{"formula": "Ca3VN3", "sg": "Cmcm", "xc": "HSE", "calculated Eg (direct) [eV]": 1.88}
{"formula": "ZrP2O7", "sg": "Pnnm", "xc": "HSE", "calculated Eg (direct) [eV]": 6.08, "calculated band gap including spin-orbit coupling [eV]": 6.07}